Simulation summary

the wet-etch step in which HF in water breaks the In-As bond of the InAs cluster model In(OH)2(H2O)-AsH2 (1 M etchant, 2 more waters treated explicitly, bond from the metal to the incoming group forms first) was studied in ωB97M-V/C-PCM//B3LYP-D4 (remark: this method missed its lab check; the metal has fewer neighbors than in many solids, so may react far more easily than its film; the metal may hold too few waters; ωB97M-V's barriers on metals are below measured ones), where its Δ‡G at 25 °C (greatest increase from the reactants or any preceding local minimum) equals 119.4 kJ mol⁻¹ and its log10 of the Eyring rate constant per bond (s⁻¹) at 25 °C and 1 M etchant equals -8.1. The recoil ejection of SiF from the surface of reconstructed amorphous SiO2 with F (outward normal recoil of the entire SiF group, E = 23.14 eV (3 Si-O bonds to the substrate, Si depth 1.22 Å from the topmost atom), 1.45 nm² lateral cell, 0 K, 1 trajectory, ejected fragment = kicked atoms + ligands carried along − any that split off) was studied in r2SCAN molecular dynamics (remark: a learned potential made the glass), where its magnetic moment within the departing fragment's atomic spheres at 72.21 fs equals 0.34 μB, its magnetic moment within the departing fragment's atomic spheres at 102.9 fs equals 0.24 μB and its magnetic moment within the departing fragment's atomic spheres at 136.59 fs equals 0.37 μB. Within LAK with a full core hole on r2SCAN geometries, an O atom (neighbours Ga at 1.91 Å (which has 4 O), Zn at 2.02 Å (4 O), Zn at 2.05 Å (4 O), In at 2.15 Å (5 O)) in amorphous In-Ga-Zn-O (In:Ga:Zn = 2:2:1) (pristine, quenched model 8, 1 eV broadening, energies calibrated against the measured ZnO peak) (remark: such values missed their lab check; a learned potential made the glass) is found to have a rising-edge energy at 0.25 Mb in the O K-edge absorption spectrum of 532.24 eV, an O K-edge XAS intensity-weighted average energy (IWAE, 528–548 eV) of 538.53 eV, an energy of the 1st of 4 peaks in the oxygen K-edge X-ray absorption spectrum of 533.8 eV, an absorption peak position E_peak at the O K edge (peak 2 of 4) of 538.2 eV, an oxygen K-edge NEXAFS peak position (3rd peak out of 4) of 541.0 eV and an O K-edge XANES peak energy (peak 4 of 4) of 545.5 eV. Within RPBE on rescaled r2SCAN geometries, a self-supporting film (orientation (100), thickness 1.95 nm) of orthorhombic titanium monosilicide (space group Pnma) (24 atomic planes, Ti termination top and bottom, bulk-truncated d12(Ti–Si) = 0.86 Å, 300 K, I ∥ [001]) (remark: not checked against measurements; very sensitive to the Fermi level) is found to have a ballistic-limit G/W (chemical potential shift Δμ = -0.2 eV) of 8.11 G₀/nm, a ballistic-limit G/W (chemical potential shift Δμ = -0.1 eV) of 6.18 G₀/nm, a ballistic-limit G/W (chemical potential shift Δμ = +0.1 eV) of 7.58 G₀/nm and a ballistic-limit G/W (chemical potential shift Δμ = +0.2 eV) of 7.42 G₀/nm. the aqueous oxidation of the Si-P bond of SiH2(OH)-PH2 (a cluster model of phosphorus-doped silicon) by H2O2 with F⁻ (3 extra explicit H2O, preassociated etchant at 1 mol/L, multistep oxidation) was studied in LC-ωPBE-D3(BJ)/SMD//B3LYP-D4 (remark: this method missed its lab check), where its Δ‡G at 25 °C (greatest increase from the reactants or any preceding local minimum) equals 100.0 kJ mol⁻¹ and its log10 of the Eyring rate constant per bond (s⁻¹) at 25 °C and 1 M preassociated etchant equals -4.7. Within r2SCAN+rVV10//rev-vdW-DF2, NH3 adsorbed on Ir(111) precovered with 2.5 Me-amd per nm² (1.61 nm² cell, Me-amd: N,N'-dimethylacetamidinate) (remark: the same calculation in rev-vdW-DF2 missed its lab check on clean surfaces) is found to have a chemisorption or physisorption energy (negative if bound) of -0.95 eV. a polar o-phase (Pca21) Hf0.5Zr0.5O2 (001) layer between two grounded Si-terminated CoSi2 (001) contacts (8 cation planes thick, ordered alloy, fluorite-type CoSi2 strained to fit the film, abrupt single-domain model, polarization counted from cubic fluorite, with 1/2 O removed for each outermost cation at its top interface, polarized away from the top interface) was studied in r2SCAN+rVV10 (remark: the same calculation in HSE06 missed its lab check; the electrode is strained by up to 5.1%), where its n-type SBH (polarization away from the interface) equals 1.77 eV, its n-type Schottky barrier with polarisation pointing towards the interface equals 1.59 eV, its Φp (P pointing away from the interface) equals 2.83 eV and its hole Schottky barrier height with polarization pointing toward the interface equals 3.01 eV. a single Cl adatom on clean GaN(10-10) was studied in transition-state theory on PBEsol with r2SCAN+rVV10's prefactor (remark: the same calculation in r2SCAN+rVV10 missed its lab check on barriers), where its hop frequency per pathway in the second easiest direction at 25 °C equals 2.9e-11 s⁻¹, its hop frequency per pathway in the second easiest direction at 100 °C equals 1.4e-06 s⁻¹, its hop frequency per pathway in the second easiest direction at 250 °C equals 0.30 s⁻¹ and its hop frequency per pathway in the second easiest direction at 400 °C equals 270 s⁻¹.